Cd2MnTe3 (P3m1) | HSE | computed energy band gap 2.01 eV
Sr3Sc4O9 (R3) | DD-r2SCANH with spin-orbit coupling | energy by which the lowest direct gap exceeds the band gap with the DD-r2SCANH functional 0.05 eV
OsPt4 (R-3m) | r²SCAN | formation enthalpy 0.04 eV atom⁻¹
YCu4Si2 (P42/mnm), (211) slab | r²SCAN | work function 4.18 eV
FeGa2O4 (Imma) | Boltzmann equation in the hybrid HSE06 (remark: without scattering by spins) | κ_ph anisotropy ratio (max/min, 300 K, HSE06-BTE) 1.07 | min. principal κ_L (300 K, BTE, HSE06) 20.64 W/m·K | average lattice thermal conductivity at 300 K (HSE06) 21.15 W/m·K
CuSi2P3 (Cc), (101) surface | r²SCAN | specific surface energy 0.93 J m-2
scandium aluminate perovskite (Pnma) | HSE | computed E_g^dir 6.77 eV
K2GeSe3 (P-1), (111) slab | r2SCAN+rVV10 (remark: perhaps lowered by a distortion) | specific surface energy 0.25 J m-2
NiGeTeO6 (P42nm), gap: HSE06, wavelength: 413, thickness: 200 | r2SCAN+U with independent particles and HSE06's gap, where absorption reaches 1 per μm (remark: 0.77 eV above the gap) | E(α = 1 μm⁻¹) 3.47 eV
Bi2CuFeO6 (R3) | r2SCANh | computed E_g^dir 1.56 eV | D_calc 8.78 g/cm³ | energy above the lowest-energy combination of other phases 60 meV atom⁻¹
In4Se3S (P63mc) | r²SCAN | formation enthalpy -0.68 eV atom⁻¹
Tl5Nb2S4Br9 (Immm), (011) slab | r2SCAN+rVV10 | specific surface energy 0.25 J m-2